[GGA-PBEsol] AgHfNbO5 (C2/c) (remark: without LO-TO splitting): highest optical phonon frequency at Γ = 893 cm⁻¹
[HSE06 hybrid DFT] Ge2 Hf1 O8 Sn1 (#82): computed min. direct gap = 4.250 eV